HoB$_2$ (P6/mmm) was studied in DFT-PBE (remark: doubtful), where its density of states within about 0.2 eV of the Fermi energy equals 0.708 states/eV per atom and its spin polarization P close to the Fermi level equals -48.53 %. Within DFT-PBEsol, LiTiWO5 (Amm2) is found to have an atomic volume of 12 Å^3/atom. Within DFT-PBE, FePtPdNi (Pmmm) (-4.5% biaxial strain in the (010) plane) is found to have a total magnetic moment per atom of 1.1 Bohr magnetons per atom. YCo$_3$B$_2$ (P6/mmm) (+3% biaxial strain in the (0001) plane) was studied in DFT-PBE, where its density of states within about 0.2 eV of the Fermi energy equals 0.575 states/eV per atom, its elastic strain energy equals 18.04 meV per atom and its direction-averaged in-plane stress σ$_{ip}$ (positive for tension) equals 8.454 GPa.